{"formula": "L12 NbIr3", "case": "+2.25% biaxial strain in the (001) plane", "xc": "DFT-HSE06", "frequency of the lowest Γ-point optical mode (negative values denote imaginary frequencies) [cm-1]": 122.0}